Calculated properties

Q: What does r2SCAN+rVV10 give for dicobalt hexacarbonyl tert-butylacetylene adsorbed on bare Cu(111) (coverage 0.67 per nm², intact) (remark: partly dissociated, with a bond stretched by over 18%)?
A: The net Bader charge on the adsorbate is -1.19 e and the work function change on adsorption is -0.05 eV.

Task: estimate the ωB97M-V without VV10//ωB97X-D3(BJ) result for gaseous ZrF4(AsH3) (name: (arsine)tetrafluorozirconium) (remark: not checked against measurements).
Answer: mean static electronic polarizability 10.2 Å³

Task: estimate the ωB97X-D3(BJ) result for gaseous GeH2(NH3)⁻ (doublet, in loosely held pieces, anion of: amminedihydridogermanium).
Answer: Hirshfeld charge on the Ge atom -0.57 e and Hirshfeld spin population on the Ge atom 0.90

Q: What does PBE0-D3(BJ) give for the gas-phase reaction PMe2(SiMe3) → PMe2 + SiMe3?
A: The P-Si distance to the leaving ligand in the reactant is 2.259 Å, the total Wiberg-Mayer bond order to the leaving ligand is 0.93, the relaxed force constant of the bond that breaks is 184 N/m, the Bader charge on the leaving ligand in the reactant is 0.59 e and the electronic dissociation energy to unrelaxed fragments is 300 kJ/mol.

Q: What does ωB97X-D3(BJ) give for gaseous WF6(SMe2)⁻ (doublet, in loosely held pieces, anion of: (dimethyl sulfide)hexafluorotungsten)?
A: The Hirshfeld charge on the W atom is 0.70 e, the least positive Hirshfeld charge on one F atom is -0.29 e, the most positive Hirshfeld charge on one F atom is -0.24 e, the Hirshfeld spin population on the W atom is 0.78, the lowest Hirshfeld spin population on one F atom is 0.00 and the highest Hirshfeld spin population on one F atom is 0.05.

Task: estimate the HSE06 on r2SCAN+rVV10 geometries result for t-phase ZrO2 (space group P42/nmc) with 12.5 cation% Ce (clamped to the polar phase's (001) plane at 0% biaxial strain, in its own lowest orientation, one quasi-random Zr28Ce4O64 cell) (remark: not checked against measurements).
Answer: calculated band gap (counting any defect levels) 4.11 eV

Q: What does B2GP-PLYP-D3(BJ)//ωB97X-D3(BJ) give for the dissociative (e,2e) reaction of gas-phase SnH2F leading to neutral SnHF and the H⁺ ion (remark: not checked against measurements)?
A: The thermochemical threshold energy at 0 K is 14.99 eV.

Task: estimate the ωB97M-V/SMD//B3LYP-D4 result for the aqueous oxidation of the Si-B bond of Si(OH)3-BH3⁻ (a cluster model of boron-doped silicon) by peracetic acid (3 further explicit waters, etchant at 1 mol/L, one-step oxidation) (remark: this method missed its lab check; the change with temperature is unreliable).
Answer: Gibbs energy barrier at 80 °C (largest rise from the reactants or any minimum reached first) 115.8 kJ/mol and log10 of the Eyring rate per bond in s⁻¹ (80 °C, 1 mol/L of etchant) -4.3